Simulation summary

Calculations on a Si atom (bonded to 4 Cl, and to 2 N of the surface) of intact adsorbed SiCl4 on (10-10) surface of β-Si3N4 with NH2 and NH coverages of 4.5 and 4.5 nm⁻² (coverage 0.76 per nm²) with r2SCAN on r2SCAN+rVV10 geometries yield a ground-state Bader charge of Si of 2.90 e, a net Bader charge of the core-ionized silicon atom, core-hole charge included of 2.23 e and a ΔN_Bader of the adsorbate (core-hole state minus ground state, overestimates charge transfer) of 0.46.
With DD-r2SCAN, we obtain for interstitial Ag in α-Al2O3 (R-3c) (net spin 1 μB at charge +2 and 0 μB at charge +1) (remark: the same atoms are lower as another defect; such values missed their lab check) a Franck–Condon shift dFC in charge state +2, from the geometry of charge state +1 of 1.35 eV, a SHR in charge state +2, from the geometry of charge state +1 of 18, an effective phonon energy ħΩ in charge state +2, along the +2/+1 configuration coordinate of 66 meV, a Franck–Condon shift dFC in charge state +1, from the geometry of charge state +2 of 1.47 eV, a SHR in charge state +1, from the geometry of charge state +2 of 20 and an effective phonon energy ħΩ in charge state +1, along the +2/+1 configuration coordinate of 67 meV.
Calculations on a nearest-neighbor Ga_Hf–La_Hf pair in HZO (Pc) (polar orthorhombic phase, Hf and Zr in alternate (001) planes, charge -1, spin 1/2, about C1 symmetry, nucleus: O with 1 Ga at 1.93 Å, 1 O at 2.09 Å, 1 Zr at 2.13 Å and 1 La at 2.44 Å, 2.09 Å from the atom with the most spin) with r2SCAN on HSE06 geometries (remark: this charge is never the stable one; in a test radical the isotropic part was over 25% off the all-electron value) yield an isotropic hyperfine parameter a for ¹⁷O of -91.2 MHz and an anisotropic part b of the ¹⁷O hyperfine interaction (A∥ = a_iso + 2b) of -69.3 MHz.
Calculations on a nearest-neighbor N_O–N_O pair in monoclinic zirconium dioxide (P2_1/c) (charge +2, spin 1, on the O site with 3 Zr at a mean 2.09 Å and the O site with 3 Zr at a mean 2.09 Å, about C1 symmetry, nucleus: N with 1 N at 1.26 Å and 2 Zr at 2.23 to 2.28 Å, part of the defect and with the most spin) with DFT-HSE06 (remark: the ground state is unsure; the sign means little, as η is near 1) yield a ¹⁴N quadrupole coupling constant e²qQ/h of 0.58 MHz and a η of 0.95.